| Crystal | Symmetry | Method | Remark | Atomic volume [Å3/atom] |
|---|---|---|---|---|
| tetragonal Sn$_{4}$MnTe$_{5}$ | #79 | r2SCAN | not the ground state | 31.2 |